First-principles data

Task: estimate the PBEsol on HSE06 geometries result for a Na–Na defect pair (Na_{Zn}–Na_{Zn}) in zinc(II) oxide (charge -1, spin 1/2, about Cs symmetry, nucleus: Zn with 4 O at 1.92 to 1.99 Å, 3.08 Å from the atom with the most spin) (remark: another electronic state than HSE06's; the isotropic part lacks core polarization).
Answer: ⁶⁷Zn isotropic hyperfine interaction A_iso -2.87 MHz and axial component (A∥ − A_iso)/2 of the ⁶⁷Zn hyperfine tensor -0.18 MHz

Task: estimate the DD-PBE0 on HSE06 geometries result for Be on Ga's site next to Zn on Ga's site in wurtzite GaN (P63mc) (charge -1, spin 1/2, about C1 symmetry, nucleus: Zn with 4 N at 1.97 to 2.30 Å, part of the defect, 2.3 Å from the atom with the most spin) (remark: the isotropic part lacks core polarization).
Answer: ⁶⁷Zn isotropic hyperfine interaction A_iso -42.8 MHz and axial component (A∥ − A_iso)/2 of the ⁶⁷Zn hyperfine tensor 6.89 MHz